Calculated properties

At the DFT (r2SCAN) level, Cd₂GeSiAs₄ in No. 82 shows a formation enthalpy of -0.18 eV per atom.
According to DFT (r2SCAN), Ca₂V₂O₇ in No. 12 has an average distance d_avg from Ca to the 6 nearest atoms of 2.365 Å.
At the DFT (PBEsol) level, MgMnCo₂ in No. 123 shows a C12 of 116.2 GPa, a C13 of 113.2 GPa, a C33 of 188.2 GPa, a C44 of 113.5 GPa, a largest single-site spin moment (m_max) of 1.957 μ_B and a polycrystalline Poisson's ratio ν (Hill average) of 0.266.
At the AM05 level, BaZn₄La in No. 216 shows a V/N of 21.8 Å3/atom.
At the DFT (r2SCAN) level, CaAu₂SiSTe₃ in No. 8 shows an electron effective mass m* of 0.14 m_0.
According to DFT (r2SCAN), Cu4Sn in I4/m has a cell length a of 5.934 Å, a unit-cell parameter c of 3.825 Å, a ρ of 9.196 g/cc, an average nearest-neighbor distance ⟨dNN⟩ of 2.553 Å and an average distance d_avg from Sn to the 12 nearest atoms of 2.692 Å.
According to LAK, Mg₆CdZn in No. 139 has a V/N of 21.3 Å3/atom.
According to DFT (r2SCAN), beta-Al₂TiO₅ (+1.5% biaxial strain parallel to (100)) has a V/N of 10.3 Å3/atom.